When ZnAg2Au (P4/mmm) (using the AuCu2Zn cell parameters) is calculated with PBEsol, the lowest Γ-point phonon frequency excluding acoustic modes (imaginary reported as negative) is 134.6 1/cm.
When InAu2Sb (R-3m) is calculated with PBEsol, the lowest Γ-point phonon frequency excluding acoustic modes (imaginary reported as negative) is 79.28 1/cm.
When Ti2S (P6_3/mmc) (using the Hf2S cell parameters) is calculated with r2SCAN, the lowest Γ-point phonon frequency excluding acoustic modes (imaginary reported as negative) is 93.75 1/cm.
We ran HSE12 on GaIr2Ti (Fm-3m) and found that its lowest Γ-point phonon frequency excluding acoustic modes (imaginary reported as negative) is 20.98 1/cm.
We ran r2SCAN on HgCu2GeSe2Te2 (Fmm2) (-0.8% equibiaxial strain in (010)) and found that its lowest Γ-point phonon frequency excluding acoustic modes (imaginary reported as negative) is 29.06 1/cm.
We ran PBEsol on SnRuMg2 (P6_3/mmc) and found that its lowest Γ-point phonon frequency excluding acoustic modes (imaginary reported as negative) is 69.08 1/cm.
We ran r2SCAN on hafnium monosulfide (I4_1md) (-1% equibiaxial strain in (001)) and found that its lowest Γ-point phonon frequency excluding acoustic modes (imaginary reported as negative) is 126.3 1/cm.
We ran HSEsol on ZrCuIn (P63mc) and found that its lowest Γ-point phonon frequency excluding acoustic modes (imaginary reported as negative) is 108.7 1/cm.
When copper metavanadate (P-1) ([001] axis strained uniaxially by -1%) is calculated with PBEsol, the lowest Γ-point phonon frequency excluding acoustic modes (imaginary reported as negative) is 101.3 1/cm.
When HfS2 (R-3m) is calculated with rVV10, the lowest Γ-point phonon frequency excluding acoustic modes (imaginary reported as negative) is 133.2 1/cm, the lattice thermal conductivity (κxx + κyy + κzz)/3 at 300 K is 9.249 W/mK, the lattice contribution to the thermal conductivity normal to the c axis at 300 K is 12.65 W/mK and the isotropic average of the lattice thermal conductivity tensor at 300 K in the absence of isotopic disorder is 9.292 W/mK.
When Mo3TaTi2 (Cmmm) is calculated with EAM (force field), the lowest Γ-point phonon frequency excluding acoustic modes (imaginary reported as negative) is 93.43 1/cm.
When CuRhMoW (Pmmm) is calculated with PBEsol, the lowest Γ-point phonon frequency excluding acoustic modes (imaginary reported as negative) is 136.5 1/cm, the electron-phonon coupling constant λ is 1.280 and the electron mean free path λ (300 K) is 2.986 nm.
We ran PET-OMAD-S (machine-learned potential) on ZnGaAg2Sr (Imm2) (remark: doubtful: it relaxed to a cell whose proportions differ from the given one's by over 8%) and found that its lowest Γ-point phonon frequency excluding acoustic modes (imaginary reported as negative) is 51.38 1/cm.
When Ba2CN2Br2 (C2/m) (-1.5% biaxial strain in the (001) plane, other dimensions held) is calculated with PBEsol, the lowest Γ-point phonon frequency excluding acoustic modes (imaginary reported as negative) is 60.38 1/cm, the orientationally averaged electronic relative permittivity εr,∞ is 3.563 and the direction-averaged n(0) is 1.887.
We ran r2SCAN+D3(BJ) on TiPt2S3Se3 (P3m1) and found that its lowest Γ-point phonon frequency excluding acoustic modes (imaginary reported as negative) is 21.11 1/cm.
We ran PBEsol on Pt2Co3Cu (P2/m) and found that its lowest Γ-point phonon frequency excluding acoustic modes (imaginary reported as negative) is 73.02 1/cm.